First-principles data

At the DFT (PBEsol) level, a molybdenum substitutional on manganese in rhombohedral Mn2Co4AlGe in R-3m (on 1 of 8 sublattice sites) shows an a-axis lattice constant of 4.009 Å, a unit-cell edge length c of 19.64 Å, a ⟨dNN⟩ (dopant site, 8-fold coordination) of 2.452 Å and a change in cell volume per atom of 1.626 %. According to r2SCAN meta-GGA, a titanium substitutional on calcium (site 3 of 3) in 5H-CaAlSi (on 1 of 15 sublattice sites) has an a-axis lattice constant of 4.181 Å, a unit-cell edge length c of 21.46 Å, a ⟨dNN⟩ (dopant site, 12-fold coordination) of 3.070 Å and a change in cell volume per atom of -2.443 %. At the r2SCAN meta-GGA level, a gallium substitutional on aluminum (site 1 of 4) in trigonal ordered Sr0.75Ca0.25Al2 in P3m1 (on 1 of 24 sublattice sites) shows an a-axis lattice constant of 5.812 Å, a unit-cell edge length c of 9.440 Å, a ⟨dNN⟩ (dopant site, 6-fold coordination) of 2.959 Å and a change in cell volume per atom of -0.131 %. At the r2SCAN meta-GGA level, hexagonal BaGa in P6_3/mmc shows an a-axis lattice constant of 5.712 Å and a unit-cell edge length c of 5.119 Å. At the r2SCAN meta-GGA level, a phosphorus substitutional on tellurium (site 2 of 3) in monoclinic Sc5Te8 in C2/m (on 1 of 16 sublattice sites) shows an a-axis lattice constant of 13.65 Å, a unit-cell edge length b of 8.233 Å, a unit-cell edge length c of 9.767 Å, a ⟨dNN⟩ (dopant site, 3-fold coordination) of 2.536 Å and a change in cell volume per atom of -0.774 %. At the r2SCAN meta-GGA level, a tungsten substitutional on molybdenum (8-fold site) in hexagonal Mo5Ge3C in P6_3/mcm (on 1 of 20 sublattice sites) shows an a-axis lattice constant of 7.417 Å, a unit-cell edge length c of 5.303 Å, a ⟨dNN⟩ (dopant site, 8-fold coordination) of 2.631 Å and a change in cell volume per atom of 0.049 %. At the r2SCAN meta-GGA level, tetragonal Nb4Co5Sb5 in I-4 shows an a-axis lattice constant of 9.274 Å and a unit-cell edge length c of 5.916 Å. At the r2SCAN meta-GGA level, a selenium substitutional on phosphorus (site 2 of 4) in monoclinic In4GaP4Sb in Cm (on 1 of 12 sublattice sites) shows an a-axis lattice constant of 7.364 Å, a unit-cell edge length b of 4.226 Å, a unit-cell edge length c of 17.44 Å, a ⟨dNN⟩ (dopant site, 4-fold coordination) of 2.699 Å and a change in cell volume per atom of 1.867 %. According to r2SCAN meta-GGA, a gold substitutional on rhodium (10-fold site) in hexagonal YRh4Ga6 in P-6m2 (on 1 of 12 sublattice sites) has an a-axis lattice constant of 7.311 Å, a unit-cell edge length c of 3.861 Å, a ⟨dNN⟩ (dopant site, 10-fold coordination) of 2.805 Å and a change in cell volume per atom of 0.959 %. According to DFT (PBEsol), tetragonal V2Fe3Al in P4/mmm has an a-axis lattice constant of 2.834 Å, a unit-cell edge length c of 8.476 Å, a ρ_calc of 7.231 g/cm3, a ⟨dNN⟩ of 2.426 Å and a shortest interatomic distance d_min of 2.400 Å. At the r2SCAN meta-GGA level, As substituting for Se in Cu2InSeS2 in Cc (1 in 6) shows an a-axis lattice constant of 6.781 Å, a unit-cell edge length b of 11.68 Å, a unit-cell edge length c of 6.743 Å, a ⟨dNN⟩ (dopant site, 4-fold coordination) of 2.423 Å and a change in cell volume per atom of -0.141 %. According to r2SCAN meta-GGA, a lead substitutional on niobium (5-fold site) in tetragonal BaNb4O6 in P4/mmm (6.25% Pb-doped) has an a-axis lattice constant of 4.234 Å, a unit-cell edge length c of 8.200 Å, a ⟨dNN⟩ (dopant site, 5-fold coordination) of 2.255 Å and a change in cell volume per atom of 1.829 %.